Task: estimate the PBEsol result for a (110)-oriented surface of FeB-type TiSi (9.5-Å-thick slab).
Answer: density of states within about 0.2 eV of the Fermi level 0.575 states/eV per atom

Q: What does r2SCAN give for a (100)-oriented surface of Sr2Ti2Bi2OF2 (space group I4/mmm) (8.1-Å-thick slab)?
A: The density of states within about 0.2 eV of the Fermi level is 0.365 states/eV per atom.

Q: What does r2SCAN give for a (110)-oriented surface of K3Sb2 (space group C2/c) (19.3-Å-thick slab)?
A: The density of states within about 0.2 eV of the Fermi level is 0.492 states/eV per atom.

Q: What does HSE06 give for a (010)-oriented surface of SrMgAu (space group Pnma) (8.9-Å-thick slab) (remark: doubtful)?
A: The density of states within about 0.2 eV of the Fermi level is 0.401 states/eV per atom.